Simulation summary

## CsRbCd2Br6 (Fm-3m)
MACE-MPA-0 (machine-learned potential) results
remark: doubtful: the cell and its end members may not have kept one structure
energy of mixing from CsCdBr3 and RbCdBr3 in the Pm-3m structure: 0.372 meV/atom